Relaxed structures from a DFT study of the reaction HCOOH* → CHOH* + O* on Ir(111) precovered with 2.9 PF3 per nm²

They can include metastable forms and reference structures, such as a clean host or a free molecule. Learned potentials proposed many of the starting structures, and made any amorphous part.

A slab (F9Ir96P3), relaxed in rev-vdW-DF2 with the first 64 atoms held:
108
Lattice="10.9144 0 0 -5.4572 9.4522 0 0 0 27.5" pbc="T T F"
Ir 1.364 0.788 6
Ir 4.093 0.788 6
Ir 6.822 0.788 6
Ir 9.55 0.788 6
Ir 0 3.151 6
Ir 2.729 3.151 6
Ir 5.457 3.151 6
Ir 8.186 3.151 6
Ir -1.364 5.514 6
Ir 1.364 5.514 6
Ir 4.093 5.514 6
Ir 6.822 5.514 6
Ir -2.729 7.877 6
Ir 0 7.877 6
Ir 2.729 7.877 6
Ir 5.457 7.877 6
Ir 0 0 8.228
Ir 2.729 0 8.228
Ir 5.457 0 8.228
Ir 8.186 0 8.228
Ir -1.364 2.363 8.228
Ir 1.364 2.363 8.228
Ir 4.093 2.363 8.228
Ir 6.822 2.363 8.228
Ir -2.729 4.726 8.228
Ir 0 4.726 8.228
Ir 2.729 4.726 8.228
Ir 5.457 4.726 8.228
Ir -4.093 7.089 8.228
Ir -1.364 7.089 8.228
Ir 1.364 7.089 8.228
Ir 4.093 7.089 8.228
Ir 0 1.575 10.456
Ir 2.729 1.575 10.456
Ir 5.457 1.575 10.456
Ir 8.186 1.575 10.456
Ir -1.364 3.938 10.456
Ir 1.364 3.938 10.456
Ir 4.093 3.938 10.456
Ir 6.822 3.938 10.456
Ir -2.729 6.301 10.456
Ir 0 6.301 10.456
Ir 2.729 6.301 10.456
Ir 5.457 6.301 10.456
Ir -4.093 8.665 10.456
Ir -1.364 8.665 10.456
Ir 1.364 8.665 10.456
Ir 4.093 8.665 10.456
Ir 1.364 0.788 12.684
Ir 4.093 0.788 12.684
Ir 6.822 0.788 12.684
Ir 9.55 0.788 12.684
Ir 0 3.151 12.684
Ir 2.729 3.151 12.684
Ir 5.457 3.151 12.684
Ir 8.186 3.151 12.684
Ir -1.364 5.514 12.684
Ir 1.364 5.514 12.684
Ir 4.093 5.514 12.684
Ir 6.822 5.514 12.684
Ir -2.729 7.877 12.684
Ir 0 7.877 12.684
Ir 2.729 7.877 12.684
Ir 5.457 7.877 12.684
Ir 5.464 0.008 14.915
Ir 1.369 2.354 14.895
Ir 4.11 2.354 14.908
Ir 6.818 2.354 14.915
Ir 9.545 2.358 14.898
Ir -2.728 4.735 14.91
Ir -0.004 4.728 14.887
Ir 2.738 4.725 14.896
Ir 5.467 4.725 14.893
Ir -4.084 7.084 14.908
Ir -1.371 7.083 14.911
Ir 1.366 7.096 14.898
Ir 4.103 7.103 14.912
Ir -2.721 9.443 14.893
Ir 2.739 9.446 14.909
Ir 5.451 9.438 14.911
Ir 0.02 1.586 17.069
Ir 2.715 1.571 17.067
Ir 8.211 1.591 17.069
Ir -1.335 3.917 17.068
Ir 1.37 3.933 17.079
Ir 6.826 3.939 17.066
Ir 4.091 3.95 17.072
Ir 0.032 6.287 17.071
Ir 2.728 6.276 17.065
Ir 5.458 6.275 17.07
Ir 1.368 8.633 17.07
Ir -4.065 8.675 17.068
Ir -1.358 8.662 17.066
Ir 5.464 1.572 17.296
Ir -2.715 6.294 17.308
Ir 4.102 8.661 17.299
P 5.451 1.565 19.452
P -2.696 6.275 19.463
P 4.116 8.679 19.455
F 5.86 0.254 20.218
F 8.924 0.438 20.219
F 4.11 1.855 20.216
F 6.373 2.573 20.228
F -1.735 5.288 20.215
F 6.896 5.929 20.238
F 3.412 7.516 20.241
F -2.318 7.589 20.238
F 5.493 8.659 20.214
